First-principles data

We ran r2SCAN on ThMnNi₄(111) surface in F-43m (remark: on the second side of (111), next to Mn, Ni and Th) and found that its barrier to splitting adsorbed N2 in r2SCAN is 1.27 eV and its energy of N2's fragments side by side in r2SCAN is -2.08 eV.

We ran r2SCAN on Ac₅RuS₄(001) surface in I4/m (remark: on (001), next to Ac and Ru) and found that its barrier to splitting adsorbed N2 in r2SCAN is 1.25 eV, its transition-state energy for splitting N2 in r2SCAN is -0.29 eV and its energy of N2's fragments side by side in r2SCAN is -1.83 eV.

When BaCaZn(010) surface in Cmcm is calculated with r2SCAN (remark: on (010), next to Ba, Ca and Zn), the barrier to splitting adsorbed N2 in r2SCAN is 1.08 eV.